{"formula": "rubidium chromium fluoride Rb₂CrF₆", "sg": "Fm-3m, cubic", "xc": "r2SCAN+U", "vibrational Helmholtz free energy at 50 K [meV per atom]": 45, "vibrational Helmholtz free energy at 100 K [meV per atom]": 40, "vibrational Helmholtz free energy at 200 K [meV per atom]": 22, "vibrational Helmholtz free energy at 298 K [meV per atom]": -6, "vibrational Helmholtz free energy at 600 K [meV per atom]": -131, "vibrational Helmholtz free energy at 1000 K [meV per atom]": -355}
{"formula": "hexagonal BaBr₂", "xc": "r2SCAN+rVV10", "vibrational Helmholtz free energy at 50 K [meV per atom]": 15, "vibrational Helmholtz free energy at 100 K [meV per atom]": 6, "vibrational Helmholtz free energy at 200 K [meV per atom]": -27, "vibrational Helmholtz free energy at 298 K [meV per atom]": -72, "vibrational Helmholtz free energy at 600 K [meV per atom]": -254, "vibrational Helmholtz free energy at 1000 K [meV per atom]": -556}
{"formula": "calcium indium arsenide Ca₃In₂As₄", "sg": "Pnnm, orthorhombic", "xc": "r2SCAN+rVV10", "vibrational Helmholtz free energy at 50 K [meV per atom]": 27, "vibrational Helmholtz free energy at 100 K [meV per atom]": 22, "vibrational Helmholtz free energy at 200 K [meV per atom]": 1, "vibrational Helmholtz free energy at 298 K [meV per atom]": -32, "vibrational Helmholtz free energy at 600 K [meV per atom]": -176, "vibrational Helmholtz free energy at 1000 K [meV per atom]": -426}
{"formula": "AgRhTeO6", "sg": "P-31c", "xc": "r2SCAN meta-GGA", "vibrational Helmholtz free energy at 50 K [meV per atom]": 65, "vibrational Helmholtz free energy at 100 K [meV per atom]": 64, "vibrational Helmholtz free energy at 200 K [meV per atom]": 54, "vibrational Helmholtz free energy at 298 K [meV per atom]": 37, "vibrational Helmholtz free energy at 600 K [meV per atom]": -52, "vibrational Helmholtz free energy at 1000 K [meV per atom]": -225}
{"formula": "magnesium cobalt fluoride Mg₂CoF₆", "sg": "R3, rhombohedral", "xc": "r2SCAN+U", "vibrational Helmholtz free energy at 50 K [meV per atom]": 57, "vibrational Helmholtz free energy at 100 K [meV per atom]": 55, "vibrational Helmholtz free energy at 200 K [meV per atom]": 46, "vibrational Helmholtz free energy at 298 K [meV per atom]": 29, "vibrational Helmholtz free energy at 600 K [meV per atom]": -62, "vibrational Helmholtz free energy at 1000 K [meV per atom]": -240}
{"formula": "C2H6N4O4PRb", "sg": "Fdd2", "xc": "r2SCAN+rVV10", "vibrational Helmholtz free energy at 50 K [meV per atom]": 184, "vibrational Helmholtz free energy at 100 K [meV per atom]": 182, "vibrational Helmholtz free energy at 200 K [meV per atom]": 175, "vibrational Helmholtz free energy at 298 K [meV per atom]": 164, "vibrational Helmholtz free energy at 600 K [meV per atom]": 106, "vibrational Helmholtz free energy at 1000 K [meV per atom]": -11}
{"formula": "barium nickel chromium oxide BaNiCr₂O₈", "sg": "R-3, rhombohedral", "xc": "r2SCAN+U", "vibrational Helmholtz free energy at 50 K [meV per atom]": 74, "vibrational Helmholtz free energy at 100 K [meV per atom]": 72, "vibrational Helmholtz free energy at 200 K [meV per atom]": 61, "vibrational Helmholtz free energy at 298 K [meV per atom]": 43, "vibrational Helmholtz free energy at 600 K [meV per atom]": -47, "vibrational Helmholtz free energy at 1000 K [meV per atom]": -219}
{"formula": "copper uranium oxide CuUO₄", "sg": "P2₁/c, monoclinic", "xc": "r2SCAN meta-GGA", "vibrational Helmholtz free energy at 50 K [meV per atom]": 59, "vibrational Helmholtz free energy at 100 K [meV per atom]": 57, "vibrational Helmholtz free energy at 200 K [meV per atom]": 45, "vibrational Helmholtz free energy at 298 K [meV per atom]": 26, "vibrational Helmholtz free energy at 600 K [meV per atom]": -71, "vibrational Helmholtz free energy at 1000 K [meV per atom]": -256}